Simulation summary

Within PBEsol+DMFT, ZrRu2Si [Fm-3m] (at 1.5 GPa) is found to have a largest lasting moment of a d shell in the paramagnet of 0.000 μB and a largest instantaneous moment of a d shell of 1.435 μB. AuCuF6 [R-3] was studied in PBEsol+DMFT, where its largest lasting moment of a d shell in the paramagnet equals 0.349 μB and its largest instantaneous moment of a d shell equals 0.983 μB.